Task: estimate the binary-encounter-Bethe (BEB) theory on Hartree-Fock orbitals with an ωB97M-V threshold result for gaseous MgMe2 (name: dimethylmagnesium) (remark: not checked against measurements).
Answer: Maxwellian electron-impact ionization rate coefficient at Te = 2 eV 4.3e-16 m³/s, Maxwellian electron-impact ionization rate coefficient at Te = 3 eV 3e-15 m³/s, Maxwellian electron-impact ionization rate coefficient at Te = 5 eV 1.7e-14 m³/s and Maxwellian electron-impact ionization rate coefficient at Te = 10 eV 7.7e-14 m³/s

Task: estimate the binary-encounter-Bethe (BEB) theory on Hartree-Fock orbitals with an ωB97M-V threshold result for gaseous Sn(dmamp) (name: (1-dimethylamino-2-methyl-2-propoxo)tin) (remark: not checked against measurements).
Answer: Maxwellian electron-impact ionization rate coefficient at Te = 2 eV 2.8e-15 m³/s, Maxwellian electron-impact ionization rate coefficient at Te = 3 eV 1.1e-14 m³/s, Maxwellian electron-impact ionization rate coefficient at Te = 5 eV 4.4e-14 m³/s and Maxwellian electron-impact ionization rate coefficient at Te = 10 eV 1.8e-13 m³/s

Q: What does binary-encounter-Bethe (BEB) theory on Hartree-Fock orbitals with an ωB97M-V threshold give for gaseous GaCl (name: gallium monochloride) (remark: not checked against measurements)?
A: The Maxwellian electron-impact ionization rate coefficient at Te = 2 eV is 2.2e-16 m³/s, the Maxwellian electron-impact ionization rate coefficient at Te = 3 eV is 1.8e-15 m³/s, the Maxwellian electron-impact ionization rate coefficient at Te = 5 eV is 1.1e-14 m³/s and the Maxwellian electron-impact ionization rate coefficient at Te = 10 eV is 5.2e-14 m³/s.

Q: What does binary-encounter-Bethe (BEB) theory on Hartree-Fock orbitals with an ωB97M-V threshold give for gaseous BH2(CF3) (name: (trifluoromethyl)borane) (remark: not checked against measurements)?
A: The Maxwellian electron-impact ionization rate coefficient at Te = 2 eV is 2.2e-17 m³/s, the Maxwellian electron-impact ionization rate coefficient at Te = 3 eV is 3.2e-16 m³/s, the Maxwellian electron-impact ionization rate coefficient at Te = 5 eV is 3.4e-15 m³/s and the Maxwellian electron-impact ionization rate coefficient at Te = 10 eV is 2.7e-14 m³/s.

Task: estimate the binary-encounter-Bethe (BEB) theory on Hartree-Fock orbitals with an ωB97M-V threshold result for gaseous ZnMe2(OMe2) (name: (dimethyl ether)dimethylzinc) (remark: not checked against measurements).
Answer: Maxwellian electron-impact ionization rate coefficient at Te = 2 eV 3.9e-16 m³/s, Maxwellian electron-impact ionization rate coefficient at Te = 3 eV 3e-15 m³/s, Maxwellian electron-impact ionization rate coefficient at Te = 5 eV 2e-14 m³/s and Maxwellian electron-impact ionization rate coefficient at Te = 10 eV 1e-13 m³/s

Task: estimate the binary-encounter-Bethe (BEB) theory on Hartree-Fock orbitals with an ωB97M-V threshold result for gaseous PbO (name: lead monoxide) (remark: not checked against measurements; its ionization threshold is unsure; too low, as an outer core shell is left out).
Answer: Maxwellian electron-impact ionization rate coefficient at Te = 2 eV 3e-16 m³/s, Maxwellian electron-impact ionization rate coefficient at Te = 3 eV 2.1e-15 m³/s, Maxwellian electron-impact ionization rate coefficient at Te = 5 eV 1.1e-14 m³/s and Maxwellian electron-impact ionization rate coefficient at Te = 10 eV 5e-14 m³/s

Task: estimate the binary-encounter-Bethe (BEB) theory on Hartree-Fock orbitals with an ωB97M-V threshold result for gaseous BCl3(SMe2) (name: trichloro(dimethyl sulfide)boron) (remark: not checked against measurements).
Answer: Maxwellian electron-impact ionization rate coefficient at Te = 2 eV 3.9e-16 m³/s, Maxwellian electron-impact ionization rate coefficient at Te = 3 eV 3.6e-15 m³/s, Maxwellian electron-impact ionization rate coefficient at Te = 5 eV 2.5e-14 m³/s and Maxwellian electron-impact ionization rate coefficient at Te = 10 eV 1.4e-13 m³/s

Q: What does binary-encounter-Bethe (BEB) theory on Hartree-Fock orbitals with an ωB97M-V threshold give for gaseous IrCp(NH3) (name: ammine(cyclopentadienyl)iridium) (remark: not checked against measurements; Hartree-Fock's electronic state may differ from DFT's)?
A: The Maxwellian electron-impact ionization rate coefficient at Te = 2 eV is 3.1e-15 m³/s, the Maxwellian electron-impact ionization rate coefficient at Te = 3 eV is 1.3e-14 m³/s, the Maxwellian electron-impact ionization rate coefficient at Te = 5 eV is 5.2e-14 m³/s and the Maxwellian electron-impact ionization rate coefficient at Te = 10 eV is 2e-13 m³/s.

Task: estimate the binary-encounter-Bethe (BEB) theory on Hartree-Fock orbitals with an ωB97M-V threshold result for gaseous LuS (name: lutetium monosulfide) (remark: not checked against measurements; Hartree-Fock's electronic state may differ from DFT's).
Answer: Maxwellian electron-impact ionization rate coefficient at Te = 2 eV 1.6e-15 m³/s, Maxwellian electron-impact ionization rate coefficient at Te = 3 eV 8e-15 m³/s, Maxwellian electron-impact ionization rate coefficient at Te = 5 eV 3.3e-14 m³/s and Maxwellian electron-impact ionization rate coefficient at Te = 10 eV 1.1e-13 m³/s

Q: What does binary-encounter-Bethe (BEB) theory on Hartree-Fock orbitals with an ωB97M-V threshold give for gaseous InMe2Br (name: bromodimethylindium) (remark: not checked against measurements)?
A: The Maxwellian electron-impact ionization rate coefficient at Te = 2 eV is 4.4e-16 m³/s, the Maxwellian electron-impact ionization rate coefficient at Te = 3 eV is 3.5e-15 m³/s, the Maxwellian electron-impact ionization rate coefficient at Te = 5 eV is 2.1e-14 m³/s and the Maxwellian electron-impact ionization rate coefficient at Te = 10 eV is 1e-13 m³/s.

Q: What does binary-encounter-Bethe (BEB) theory on Hartree-Fock orbitals with an ωB97M-V threshold give for gaseous Mo(CO)2(N2) (name: dicarbonyl(dinitrogen)molybdenum) (remark: not checked against measurements; Hartree-Fock's electronic state may differ from DFT's)?
A: The Maxwellian electron-impact ionization rate coefficient at Te = 2 eV is 1.1e-15 m³/s, the Maxwellian electron-impact ionization rate coefficient at Te = 3 eV is 5.7e-15 m³/s, the Maxwellian electron-impact ionization rate coefficient at Te = 5 eV is 2.6e-14 m³/s and the Maxwellian electron-impact ionization rate coefficient at Te = 10 eV is 1.1e-13 m³/s.

Task: estimate the binary-encounter-Bethe (BEB) theory on Hartree-Fock orbitals with an ωB97M-V threshold result for gaseous BCl3(NHMe2) (name: trichloro(dimethylamine)boron) (remark: not checked against measurements).
Answer: Maxwellian electron-impact ionization rate coefficient at Te = 2 eV 3.2e-16 m³/s, Maxwellian electron-impact ionization rate coefficient at Te = 3 eV 3e-15 m³/s, Maxwellian electron-impact ionization rate coefficient at Te = 5 eV 2.2e-14 m³/s and Maxwellian electron-impact ionization rate coefficient at Te = 10 eV 1.2e-13 m³/s